formula & symmetry & functional & density of states within about 0.4 eV of the Fermi level [states/eV per atom] & energy of mixing from W and Au in the Im-3m structure [meV/atom] \\
\hline
cubic WAu & Pm$\bar{3}$m, cubic & GGA-PBE & 1.186 & 783.1 \\